Task: estimate the HSE06, with r²SCAN's spin-orbit correction result for CuBa2O2Cl (space group R-3m).
Answer: theoretical photodiode Eg 3.94 eV

Task: estimate the HSE06, with r²SCAN's spin-orbit correction result for CsSbSe2 (space group P2_1/c).
Answer: theoretical photodiode Eg 1.90 eV

Q: What does HSE06, with r²SCAN's spin-orbit correction give for HgMoO4 (mercuric molybdate) (space group C2/c)?
A: The theoretical photodiode Eg is 3.53 eV.

Q: What does HSE06, with r²SCAN's spin-orbit correction give for BeGeN2 (space group Pna2_1)?
A: The theoretical photodiode Eg is 5.03 eV.

Task: estimate the HSE06, with r²SCAN's spin-orbit correction result for WSeS (tungsten sulfide selenide) (space group P-3m1).
Answer: theoretical photodiode Eg 1.34 eV

Q: What does HSE06, with r²SCAN's spin-orbit correction give for Mg2Te3O8 (space group C2/c)?
A: The theoretical photodiode Eg is 4.76 eV.

Task: estimate the HSE06, with r²SCAN's spin-orbit correction result for Li2ZrO3 (lithium zirconium oxide) (space group C2/m).
Answer: theoretical photodiode Eg 5.78 eV

Task: estimate the HSE06, with r²SCAN's spin-orbit correction result for Nb3Se5Br7 (space group P2_1/m).
Answer: theoretical photodiode Eg 1.89 eV